crystal; system; method; remark; isotropic part of the nitrogen-14 hyperfine tensor [MHz]; ¹⁴N anisotropic hyperfine constant b (A∥ = a + 2b) [MHz]; ¹⁴N nuclear quadrupole coupling constant [MHz]; η; site spin magnetisation (Voronoi-cell integration) [electrons]; atomic s spin population ρ_s (PAW sphere) [electrons]
wurtzite AlN; (V_N–Ge_Al) defect complex, charge -1, spin 1/2, about Cs symmetry, nucleus: N with 4 Al at 1.89 to 1.98 Å, 1.98 Å from the atom with the most spin, mean of 2 alike; hybrid DFT (HSE06); this charge is never the stable one; 18.0; 1.29; 0.46; 0.71; 0.034; 0.006